{"formula": "amorphous SiO2 with 4.1 OH per nm²", "case": "C atom (in C5H13O2Si; bonded to 2 H, C and Si) of the adsorbed product of the step O-H* + Si(nPr)(OMe)3 → O-Si(nPr)(OMe)2* + MeOH, coverage 0.69 per nm²", "xc": "r2SCAN ΔSCF on r2SCAN+rVV10 geometries", "remark": "not checked against measurements; one small patch, and a learned potential made the glass; the surface is metastable, as it has a lower form; the product may have lower forms", "core-level C 1s binding-energy shift (relative to C bonded to 2 H, C and Si in gaseous Si(nPr)(OMe)3) [eV]": 0.60, "initial-state part of the C 1s shift (relative to C bonded to 2 H, C and Si in gaseous Si(nPr)(OMe)3) [eV]": 1.11, "final-state (screening) part of the C 1s shift (relative to C bonded to 2 H, C and Si in gaseous Si(nPr)(OMe)3) [eV]": -0.51}